Relaxed structures from a DFT study of a free-standing 0.42 nm diameter [100] nanowire of Nb3Al (Pm-3n); 4 atoms per repeat

They can include metastable forms, forms that only their symmetry keeps from distorting, and reference structures, such as a clean host or a free molecule. Many lattices were held, and may come from another functional.

A wire (1 Al and 3 Nb atoms), relaxed in PBEsol:
4
Lattice="5.2049 0 0 0 14.3 0 0 -7.15 12.3842" pbc="T F F"
Al 0.005 3.351 5
Nb 2.563 4.193 5.303
Nb 1.49 3.085 7.227
Nb 3.852 3.671 7.238

A wire (1 Al and 3 Nb atoms), relaxed in PBEsol:
4
Lattice="5.2049 0 0 0 14.3 0 0 -7.15 12.3842" pbc="T F F"
Al 0 3.398 4.927
Nb 2.602 4.154 5.383
Nb 1.258 3.374 7.229
Nb 3.947 3.374 7.229

A wire (1 Al and 3 Nb atoms), relaxed in r2SCAN:
4
Lattice="5.2049 0 0 0 14.3 0 0 -7.15 12.3842" pbc="T F F"
Al 0.001 3.325 4.999
Nb 2.552 4.225 5.304
Nb 1.505 3.051 7.226
Nb 3.851 3.699 7.24
